Relaxed structures from a DFT study of the aqueous cleavage of the Zn-O bond of Zn(OH)(H2O)2-OSn(OH)3 (a cluster model of an oxide of In, Ga, Zn or Sn, such as IGZO or ITO) by HF2⁻; 3 further explicit waters

They can include metastable forms and fragments. Learned potentials proposed many of the starting structures.

An intermediate (2 F, 15 H, 10 O, 1 Sn and 1 Zn atoms, charge -1, singlet), relaxed in B3LYP-D4 in a continuum of water:
29
pbc="F F F"
O -1.576 -1.541 -3.318
Sn -0.886 -0.245 -1.889
O -1.095 1.394 -3.086
O -2.729 0.055 -1.025
O -0.151 0.85 -0.245
Zn -0.472 0.433 1.716
O 1.107 -0.595 -2.318
O -0.762 -2.096 -0.557
O 1.597 -0.068 2.025
F -0.942 -1.483 1.867
F -0.323 1.83 3.071
O 2.597 -1.225 -0.2
O 2.204 2.49 2.96
O -2.575 0.843 1.458
H -1.624 -2.441 -2.96
H -0.266 1.573 -3.555
H -3.339 -0.669 -1.234
H -0.843 -1.901 0.44
H 0.094 -2.54 -0.672
H 0.795 1.017 -0.376
H 2.015 -0.441 1.203
H 2.064 -0.997 -1.016
H 1.189 -1.216 -3.058
H 3.51 -0.982 -0.413
H 2.08 0.754 2.26
H -2.754 1.795 1.47
H 1.229 2.35 3.1
H -2.736 0.548 0.506
H 2.591 2.507 3.847

An intermediate (2 F, 15 H, 10 O, 1 Sn and 1 Zn atoms, charge -1, singlet), relaxed in B3LYP-D4 in a continuum of water:
29
pbc="F F F"
O 0.536 2.956 -0.102
Sn -0.354 1.536 1.114
O 0.153 2.322 2.933
O 1.342 0.355 1.211
O -0.933 0.623 -0.695
Zn 0.296 -0.324 -1.993
O 1.432 1.539 -2.149
O -0.878 -2.139 -1.707
O -2.203 2.404 1.267
F 0.163 -0.466 -3.896
F -1.059 -2.415 0.851
O -1.265 -0.272 2.093
O 1.31 -3.437 0.418
O 1.836 -1.088 -0.877
H 1.211 3.457 0.382
H -0.461 3.033 3.171
H 2.086 0.868 1.56
H 1.146 2.155 -1.406
H -1.035 -2.261 -0.725
H -1.755 -2.078 -2.115
H -2.677 2.334 0.424
H -1.729 0.087 -0.564
H 1.215 2 -2.973
H -2.214 -0.146 2.256
H -1.176 -1.158 1.573
H 1.175 -4.237 -0.112
H 0.395 -3.122 0.65
H 1.756 -0.52 -0.042
H 1.684 -2.009 -0.545

The reactants' complex (2 F, 15 H, 10 O, 1 Sn and 1 Zn atoms, charge -1, singlet), relaxed in B3LYP-D4 in a continuum of water:
29
pbc="F F F"
O -2.018 -0.996 -0.266
Sn -1.747 0.731 0.848
O -1.462 2.275 2.159
O -1.894 1.872 -0.874
O 0.328 0.584 0.542
Zn 1.17 -0.217 -1.092
O -0.155 -1.556 -1.926
O 2.976 0.099 -1.968
O -3.723 0.635 1.357
F 4.52 -1.074 -0.48
F 1.149 -1.075 2.461
O -1.305 -0.689 2.572
O 2.103 -1.736 0.105
O 0.304 1.381 -2.224
H -2.928 -1.051 -0.597
H -0.546 2.587 2.104
H -1.98 2.814 -0.658
H -0.969 -1.413 -1.322
H 3.203 1.033 -2.09
H 3.718 -0.337 -1.379
H -3.947 1.347 1.975
H 0.736 0.116 1.307
H 0.122 -2.475 -1.791
H -1.786 -1.527 2.469
H -0.306 -0.931 2.596
H 1.833 -1.584 1.051
H 3.088 -1.575 0.036
H -0.569 1.626 -1.779
H 0.084 1.14 -3.137
